First-principles data

Formula & Space group & System & Theory & Remark & Result \\
\hline
Cu5In & Cmmm & (100) slab, 3.8 Å slab & DFT (PBEsol) & doubtful & density of states within about 0.2 eV of the Fermi energy 0.300 states/eV per atom \\
ZrSn4S6Se4 & P3m1 & - & revPBE0 & - & computed max. energy gap near EF 2.005 eV; computed electronic gap between occupied and empty levels 2.005 eV \\
AgSbS2 & Pnma & (100) surface, 15.4 Å film & PET-OMAD-S (machine-learned potential) & - & surface energy 0.3 J/m^2 \\
In5Al3Sb8 & Cm & neutral antimony self-interstitial, 48-atom supercell, referenced to the pure elements & r2SCAN meta-GGA & - & formation energy 2.5 eV \\
rock-salt ScS & Fm-3m & C substituting for S, 1 in 16 & DFT (PBEsol) & - & density of states within about 0.4 eV of the Fermi energy 0.506 states/eV per atom \\
Mg2CdZnSe4 & P3m1 & neutral cadmium vacancy, 32-atom supercell, referenced to the pure elements & MACE-MPA-0 (machine-learned potential) & - & formation energy 2.3 eV \\
Sc2BiSbO8 & Cmmm & (010) slab, 10.4 Å slab & MS1 & - & valence band maximum below the vacuum level 7.4 eV \\
B5N3P2 & Imm2 & Si substituting for B (next to 4 N), 1 in 35 & AM05 & - & computed electronic gap between occupied and empty levels 0.000 eV \\
Co3AuSn2 & P-3m1 & (10-10) surface, 11.2 Å film & DFT-LDA & - & WF 4.6 eV \\
CuPtSb & F-43m & (110) slab, 6.4 Å slab & HSEsol & - & computed band gap 0.0 eV \\
Heusler TiFe2Ga & - & (110) slab, 4.1 Å slab & r2SCAN meta-GGA & - & WF 4.1 eV \\
Sc3RhNi2SiGe2 & Amm2 & - & r2SCAN meta-GGA & - & density of states within about 0.4 eV of the Fermi energy 0.483 states/eV per atom; energy relative to the composition-weighted average of Sc3RhNi2Ge3 and Sc3RhNi2Si3 in their Amm2 forms -23.48 meV atom⁻¹ \\